Calculated properties

CaLaCrO4 in Cmcm | PBE+U | magnetization M 0.00 μB per atom
triclinic MnZrSiO₅ in P1̄ | PBE+U | magnetization M 0.00 μB per atom
FeB in Pnma | GGA-PBEsol | magnetization M 0.55 μB per atom; vs experiment: saturation moment per atom 0.56 μB (FeB type, bulk magnetic measurements)
cubic GdRu₂ in Fd3̄m, +2.4% biaxial strain in the (001) plane, other dimensions held | WC | magnetization M 2.23 μB per atom; vs experiment: unstrained GdRu2 (phase not stated): saturation moment per atom 2.12 μB
orthorhombic Ru₃Co in Pmm2, on the lattice of Ru3Rh | BLYP | magnetization M 0.21 μB per atom
L21 Ru₂FeSi | r²SCAN | magnetization M 1.02 μB per atom
orthorhombic ZnFeO₂ in Pmmm, on the lattice of CdFeO2 | GGA-PBE | magnetization M 0.00 μB per atom
tetragonal NaLaVO₄ in I4mm, spins alternating (101) planes | GGA-PBE | magnetization M 0.00 μB per atom
CsLiMn3O6 in C2 | GGA-PBEsol | magnetization M 0.27 μB per atom
monoclinic Ru₄PtCu₄Al₃ in Cm, -2% biaxial strain in the (001) plane | GGA-PBE | magnetization M 0.05 μB per atom
trigonal VReS₃Se in P3m1 | DFT-LDA | magnetization M 0.00 μB per atom
cubic vanadium monoxide in Pm3̄m, on the lattice of NbO | r2SCAN+rVV10 | magnetization M 0.16 μB per atom